DFT results

At the r2SCAN level, hexagonal Sc2TaMnC4 (space group P6_3/mmc) shows a net magnetization of 0.00 μB per atom. According to r2SCAN, tetragonal MnFe2CoAl4 (space group P4/mmm) has a net magnetization of 0.21 μB per atom. At the r2SCAN level, trigonal HfTaC (space group P3m1) (remark: the magnetic order is undecided) shows a net magnetization of 0.12 μB per atom. At the r²SCAN+rVV10 level, BaPdO3 (space group P63/mmc) shows a net magnetization of 0.00 μB per atom. According to r²SCAN+rVV10, rhombohedral KBa3Bi3SnO12 (space group R-3m) has a net magnetization of 0.00 μB per atom. According to r²SCAN+rVV10, orthorhombic Cs2Cd5Sb4 (space group Cmcm) has a net magnetization of 0.00 μB per atom. At the r²SCAN+rVV10 level, Cd4AsPI2 (space group Pc) shows a net magnetization of 0.00 μB per atom. At the r²SCAN+U level, tetragonal LiCuO2 (space group I4_1/amd) shows a net magnetization of 0.00 μB per atom.